Simulation summary

amorphous SiO2 with 4.1 OH per nm², tricarbonyl(trimethylenemethane)ruthenium adsorbed on a full inhibitor layer of (dimethylamino)trimethylsilane (bound by SiMe3(NMe2) + H* → SiC3H9* + C2H7N; 2.8 per nm²), less one molecule per cell,, 1.45 nm² cell by HSE06-D3(BJ)//r²SCAN+rVV10 (remark: not checked against measurements; one patch of a glass that a learned potential made; the slab has a lower form) -> molecular adsorption energy (negative if bound) -0.64 eV